Simulation summary

| Formula | Symmetry | System | Functional | Result |
|---|---|---|---|---|
| CaCu5-type YCo₅ | - | (101̄1) surface plane, top layer half a plane of Co, then YCo₂ | r²SCAN | work function 3.77 eV |
| α-YSF | - | (101) surface plane, top layer S, then F, from the bulk band edges | HSE | ionization potential 6.83 eV |
| lanthanum silver tungsten oxide (LaAgW₂O₈) | C2/m | (111̄) surface plane, top layer 2 O, then WO, from the bulk band edges | r²SCAN | ionization potential 6.41 eV |
| indium titanium oxide (In₂TiO₅) | Pnma | V_Ti×, Ti-rich conditions | r²SCAN | change of net moment 0.0 μB |
| NiSi | Pmmn | (001) surface, ending in Ni over Si | r²SCAN | surface energy 1.67 J/m2 |
| AgSnVO5 | C2/c | (11-2) surface, ending in O over O and AgVO | r²SCAN | calculated gap at face 1.21 eV |
| scandium telluride (Sc₂Te) | Pnma | (101) surface plane, top layer Sc, then Sc, Te, Sc, Te and Sc | r²SCAN | work function 3.01 eV |
| Fe-Ir compound FeIr₃ | I4/mmm | (101) surface plane, top layer half a plane of Fe, then Ir | r²SCAN | surface energy 2.92 J/m2 |